lanthanum tin silicide La2SnSi (space group Amm2, #38) by r2SCAN -> mean atomic volume 29.0 Å3/atom
CaBiAuSe3 (space group P21/m) by r²SCAN+rVV10 -> modulus of rigidity (G) 21.7 GPa, Young's modulus E 57.2 GPa, Poisson coefficient 0.32, calculated density 7.76 g/cm3, K 51.2 GPa, A_U 3.7